DFT results

crystal & space group & case & method & remark & result \\
\hline
C$_4$SiTaZr$_2$ & #156 & under biaxial strain of +3% in the (11$\bar{2}$0) plane & DFT-r2SCAN & - & volume 14.8 Å³ per atom \\
Y2ZnIn & Fm-3m & - & TASK & - & calculated band gap 0.00 eV \\
LaPtSbO6 & P312 & +0.8% biaxial strain in the (0001) plane & DFT (LDA) & - & volume 13.4 Å³ per atom \\
CdHgS2 & R3m & at 3 GPa & DFT-r2SCAN & - & volume 24.6 Å³ per atom \\
CsF$_5$GaRb & #47 & - & PET-MAD-S 1.6 (machine-learned potential) & - & shear modulus (Hill average) 15.67 GPa; Young's modulus (Hill average) 39.73 GPa; Poisson's ratio (Hill average) 0.268; longitudinal speed of sound in a polycrystal 3.514 km/s; transverse speed of sound in a polycrystal 1.980 km/s; elastic Debye temperature 242.0 K \\
Ge$_2$LaPdZn & #119 & - & DFT-r2SCAN & - & lowest optical phonon at the zone centre (negative if imaginary) 32.49 cm⁻¹ \\
Al$_3$CoIr$_2$Ti$_3$ & #189 & - & DFT (LDA) & - & density of states within about 0.2 eV of the Fermi level 0.569 states/eV per atom; spin polarisation near the Fermi level 11.57 %; largest spin moment on one atom 0.200 μB \\
AgAlCu$_2$O$_4$ & #121 & - & HISS & - & volume 11.2 Å³ per atom \\
AgS$_4$TiY & #74 & - & DFT-PBEsol & - & bulk modulus 74 GPa \\
Cs$_2$Se$_4$TlV & #121 & - & DFT-HSE06 & - & calculated band gap 2.58 eV \\
Ca$_3$O$_4$V & #65 & - & DFT-PBEsol & not the ground state & shear modulus (Hill average) 86.87 GPa; Young's modulus (Hill average) 212.9 GPa; highest zone-centre vibration of the computed cell 502.3 cm⁻¹; largest spin moment on one atom 2.254 μB; Poisson's ratio (Hill average) 0.226; longitudinal speed of sound in a polycrystal 7.860 km/s \\
Cd3HgS2Te2 & P3m1 & +2% uniaxial strain along [0001] & AM05 & - & volume 30.1 Å³ per atom \\
Sc3VO4Br4 & Fmm2 & - & vdW-DF & - & largest spin moment on one atom 1.877 μB \\
Ga$_2$Rh$_2$Sn & #164 & - & r2SCAN+SOC & - & volume 16.9 Å³ per atom \\
RuW$_3$ & #71 & cell parameters taken from V$_3$Ru & SevenNet-l3i5 (machine-learned potential) & without LO-TO splitting & highest zone-center phonon frequency 282 cm⁻¹ \\
BaHgInPd & #160 & - & DFT-HSE06 & - & volume 29.3 Å³ per atom \\